Computed values

With WC, we obtain for the (100) surface of argutite (germanium dioxide) (11.2 Å film) an E_vac − E_VBM of 8.31 eV.
With r2SCAN, we obtain for Al_Si (site 1 of 2) in monoclinic Sn2Si3Ge5 (Cm, No. 8) (1 in 9) a calculated largest energy gap near the Fermi level of 0.405 eV and a calculated energy separation between the highest filled and lowest empty states of 0.000 eV.
Calculations on an atomically thin sheet of trigonal Hf2TeSe3 (P-3m1, No. 164) (2 layers) with PBE+D3(BJ) yield a cleavage energy Ecl of 0.45 J m⁻².
Calculations on monoclinic Nb2Mo2Se3S3 (Pm, No. 6) with r2SCAN yield an average distance from Se to its 3 nearest neighbors of 2.573 angstrom and an average distance from S to its 3 nearest neighbors of 2.480 angstrom.
With LDA, we obtain for the (010) surface of monoclinic NaLiSb2Se4 (Cm, No. 8) (5.7 Å film) (remark: doubtful: it includes the strain energy of another functional's geometry) a surface energy of 0.28 J m⁻².
Calculations on purple plague (AuAl2) (Fm-3m, No. 225) with PBEsol yield a density of electronic states g(E) within roughly 0.4 eV on either side of the Fermi level of 0.316 states/eV per atom.
With SevenNet-l3i5 (machine-learned potential), we obtain for IrWO5 (Amm2) a shear modulus (VRH average) of 64.27 GPa and a VRH Young's modulus of 173.4 GPa.
Calculations on zinc-blende SnSi with GFN1-xTB (tight binding) yield a mean atomic volume of 27.4 Å³/atom.